- polar orthorhombic (Pca21) HfO₂ with Al on 6.25% of the cation sites and compensating vacancies on 1.56% of the O sites, coherently strained (001) film, -2% biaxial, disorder represented by one Hf₃₀Al₂O₆₃ quasirandom cell, single ferroelectric domain, 1-axis long, 3-axis parallel to the fluorite-referenced polarization: DFT (LDA) (remark: not checked against measurements) elastic constant C11 436 GPa, elastic constant C22 426 GPa, elastic constant C33 451 GPa, elastic constant C23 164 GPa, elastic constant C13 143 GPa, elastic constant C12 208 GPa
- zinc- and molybdenum-codoped wurtzite GaN, with 12.5% and 4.17% of cation sites occupied, respectively, zero stress, one Ga₄₀Zn₆Mo₂N₄₈ special quasirandom structure (SQS), single-domain: DFT (LDA) (remark: not checked against measurements; the gap is narrow, which makes responses unsure) elastic constant C11 332 GPa, elastic constant C12 136 GPa, elastic constant C13 102 GPa, elastic constant C33 352 GPa, elastic constant C44 84 GPa
- zinc- and titanium-codoped wurtzite GaN, with 16.7% and 16.7% of cation sites occupied, respectively, (0001) film, equibiaxial strain +2%, one SQS realization (Ga₃₂Zn₈Ti₈N₄₈), single polarization domain: DFT (LDA) (remark: not checked against measurements) elastic constant C11 292 GPa, elastic constant C12 119 GPa, elastic constant C13 109 GPa, elastic constant C33 279 GPa, elastic constant C44 82 GPa
- polar orthorhombic (Pca21) HfO2 with Ti on 3.12% of the cation sites, stress-free, one quasi-random Hf31TiO64 cell, single domain, axis 1 the long one and 3 along the polarization as counted from fluorite: DFT-HSE06 (remark: not checked against measurements) elastic constant C11 343 GPa, elastic constant C22 413 GPa, elastic constant C33 406 GPa, elastic constant C23 124 GPa, elastic constant C13 88 GPa, elastic constant C12 125 GPa
- polar orthorhombic (Pca21) HfO₂ with Ca on 9.38% of the cation sites and compensating vacancies on 4.69% of the O sites, fully relaxed, one Hf₂₉Ca₃O₆₁ special quasirandom structure (SQS), single-domain, x_1 along the long axis and x_3 along P, with P referenced to fluorite: DFT-r2SCAN (remark: not checked against measurements; the polar phase is strongly distorted; a more distorted form of the stress-free polar phase is lower) elastic constant C11 308 GPa, elastic constant C22 383 GPa, elastic constant C33 392 GPa, elastic constant C23 129 GPa, elastic constant C13 106 GPa, elastic constant C12 124 GPa
- wurtzite AlN containing 16.7 at.% lanthanum relative to total cations, (0001) film, equibiaxial strain +2%, one SQS realization (Al₄₀La₈N₄₈), single polarization domain: DFT (LDA) (remark: not checked against measurements) elastic constant C11 259 GPa, elastic constant C12 114 GPa, elastic constant C13 105 GPa, elastic constant C33 267 GPa, elastic constant C44 82 GPa
- polar orthorhombic (Pca21) Hf0.5Zr0.5O2 with Lu on 6.25% of the cation sites and compensating vacancies on 1.56% of the O sites, (111) film at +2% biaxial strain, one quasi-random Hf15Zr15Lu2O63 cell, single domain, axis 1 the long one and 3 along the polarization as counted from fluorite: DFT-PBEsol (remark: not checked against measurements) elastic constant C11 299 GPa, elastic constant C22 358 GPa, elastic constant C33 360 GPa, elastic constant C23 113 GPa, elastic constant C13 86 GPa, elastic constant C12 111 GPa
- wurtzite GaN containing 16.7 at.% boron relative to total cations, (0001) film, equibiaxial strain +1%, one SQS realization (Ga₄₀B₈N₄₈), single polarization domain: r2SCAN+rVV10 (remark: not checked against measurements; linear only in small strains) elastic constant C11 377 GPa, elastic constant C12 127 GPa, elastic constant C13 125 GPa, elastic constant C33 296 GPa, elastic constant C44 110 GPa
- Sn-alloyed polar Pca2₁ Hf₀.₅Zr₀.₅O₂ with Sn on 12.5% of cation sites, fully relaxed, one Hf₁₄Zr₁₄Sn₄O₆₄ special quasirandom structure (SQS), single-domain, x_1 along the long axis and x_3 along P, with P referenced to fluorite: DFT-PBEsol (remark: not checked against measurements) elastic constant C11 301 GPa, elastic constant C22 372 GPa, elastic constant C33 357 GPa, elastic constant C23 116 GPa, elastic constant C13 76 GPa, elastic constant C12 119 GPa
- Y-doped wurtzite ZnO with Y on 8.33% of cation sites and charge-compensating vacancies on 4.17% of cation sites, zero stress, one Zn₄₂Y₄O₄₈ special quasirandom structure (SQS), single-domain: DFT-r2SCAN (remark: not checked against measurements) elastic constant C11 165 GPa, elastic constant C12 101 GPa, elastic constant C13 93 GPa, elastic constant C33 185 GPa, elastic constant C44 35 GPa
- Pca2_1 ZrO₂:(La,Gd) with 3.12% La and 3.12% Gd on the cation sublattice and 1.56% charge-compensating V_O on the O sublattice, fully relaxed, one Zr₃₀LaGdO₆₃ special quasirandom structure (SQS), single-domain, x_1 along the long axis and x_3 along P, with P referenced to fluorite: r2SCAN+rVV10 (remark: not checked against measurements) elastic constant C11 355 GPa, elastic constant C22 354 GPa, elastic constant C33 351 GPa, elastic constant C23 115 GPa, elastic constant C13 107 GPa, elastic constant C12 138 GPa
- polar orthorhombic (Pca21) HfO₂ with Mn on 3.12% of the cation sites and compensating vacancies on 1.56% of the O sites, fully relaxed, one Hf₃₁MnO₆₃ special quasirandom structure (SQS), single-domain, x_1 along the long axis and x_3 along P, with P referenced to fluorite: DFT-r2SCAN (remark: not checked against measurements) elastic constant C11 373 GPa, elastic constant C22 399 GPa, elastic constant C33 400 GPa, elastic constant C23 130 GPa, elastic constant C13 110 GPa, elastic constant C12 141 GPa
- wurtzite Al₀.₆₇Sc₀.₃₃N containing 8.33 at.% boron relative to total cations, (0001) film, equibiaxial strain -1%, one SQS realization (Al₂₈Sc₁₆B₄N₄₈), single polarization domain: DFT (LDA) (remark: not checked against measurements) elastic constant C11 303 GPa, elastic constant C12 163 GPa, elastic constant C13 130 GPa, elastic constant C33 190 GPa, elastic constant C44 89 GPa
- wurtzite Ga₀.₇₅Sc₀.₂₅N containing 4.17 at.% lutetium relative to total cations, zero stress, one Ga₃₄Sc₁₂Lu₂N₄₈ special quasirandom structure (SQS), single-domain: DFT-HSE06 (remark: not checked against measurements) elastic constant C11 295 GPa, elastic constant C12 138 GPa, elastic constant C13 119 GPa, elastic constant C33 252 GPa, elastic constant C44 82 GPa
- Hf-doped wurtzite AlN with Hf on 6.25% of cation sites and charge-compensating vacancies on 2.08% of cation sites, (0001) film, equibiaxial strain +2%, one SQS realization (Al₄₄Hf₃N₄₈), single polarization domain: DFT (LDA) (remark: not checked against measurements) elastic constant C11 330 GPa, elastic constant C12 119 GPa, elastic constant C13 113 GPa, elastic constant C33 245 GPa, elastic constant C44 114 GPa
- Ga-doped wurtzite Zn₀.₆₇Mg₀.₃₃O with Ga on 12.5% of cation sites and charge-compensating vacancies on 6.25% of cation sites, zero stress, one Zn₂₃Mg₁₆Ga₆O₄₈ special quasirandom structure (SQS), single-domain: DFT-PBEsol (remark: not checked against measurements) elastic constant C11 177 GPa, elastic constant C12 100 GPa, elastic constant C13 89 GPa, elastic constant C33 135 GPa, elastic constant C44 39 GPa
- polar orthorhombic (Pca21) Hf0.5Zr0.5O2 with Ce on 25% of the cation sites, stress-free, one quasi-random Hf12Zr12Ce8O64 cell, single domain, axis 1 the long one and 3 along the polarization as counted from fluorite: DFT (LDA) (remark: not checked against measurements; the polar phase is strongly distorted) elastic constant C11 346 GPa, elastic constant C22 403 GPa, elastic constant C33 405 GPa, elastic constant C23 160 GPa, elastic constant C13 141 GPa, elastic constant C12 152 GPa
- Pca2_1 ZrO₂:(Y,Ga) with 3.12% Y and 3.12% Ga on the cation sublattice and 1.56% charge-compensating V_O on the O sublattice, fully relaxed, one Zr₃₀YGaO₆₃ special quasirandom structure (SQS), single-domain, x_1 along the long axis and x_3 along P, with P referenced to fluorite: DFT-r2SCAN (remark: not checked against measurements) elastic constant C11 323 GPa, elastic constant C22 382 GPa, elastic constant C33 381 GPa, elastic constant C23 128 GPa, elastic constant C13 100 GPa, elastic constant C12 132 GPa
- wurtzite ZnO with Mg on 41.7% of the cation sites, stress-free, one quasi-random Zn28Mg20O48 cell, single domain: DFT-HSE06 (remark: not checked against measurements) elastic constant C11 208 GPa, elastic constant C12 113 GPa, elastic constant C13 99 GPa, elastic constant C33 191 GPa, elastic constant C44 49 GPa
- wurtzite AlN, (0001) film at -1% biaxial strain, single domain: r2SCAN+rVV10 (remark: not checked against measurements) elastic constant C11 428 GPa, elastic constant C12 156 GPa, elastic constant C13 109 GPa, elastic constant C33 414 GPa, elastic constant C44 119 GPa
- calcium- and zirconium-codoped wurtzite AlN, with 8.33% and 8.33% of cation sites occupied, respectively, (0001) film, equibiaxial strain +2%, one SQS realization (Al₄₀Ca₄Zr₄N₄₈), single polarization domain: r2SCAN+rVV10 (remark: not checked against measurements) elastic constant C11 303 GPa, elastic constant C12 119 GPa, elastic constant C13 112 GPa, elastic constant C33 243 GPa, elastic constant C44 109 GPa
- wurtzite GaN containing 16.7 at.% indium relative to total cations, (0001) film, equibiaxial strain +2%, one SQS realization (Ga₄₀In₈N₄₈), single polarization domain: r2SCAN+rVV10 (remark: not checked against measurements) elastic constant C11 300 GPa, elastic constant C12 105 GPa, elastic constant C13 92 GPa, elastic constant C33 323 GPa, elastic constant C44 89 GPa
- strontium- and silicon-codoped wurtzite AlN, with 4.17% and 4.17% of cation sites occupied, respectively, zero stress, one Al₄₄Sr₂Si₂N₄₈ special quasirandom structure (SQS), single-domain: r2SCAN+rVV10 (remark: not checked against measurements) elastic constant C11 372 GPa, elastic constant C12 136 GPa, elastic constant C13 108 GPa, elastic constant C33 362 GPa, elastic constant C44 111 GPa
- wurtzite-type Al₀.₇₅Sc₀.₂₅N containing O at 6.25% of anion sites and charge-balancing cation vacancies at 2.08% of cation sites, (0001) film, equibiaxial strain -3%, one SQS realization (Al₃₅Sc₁₂N₄₅O₃), single polarization domain: DFT (LDA) (remark: not checked against measurements) elastic constant C11 339 GPa, elastic constant C12 176 GPa, elastic constant C13 133 GPa, elastic constant C33 313 GPa, elastic constant C44 76 GPa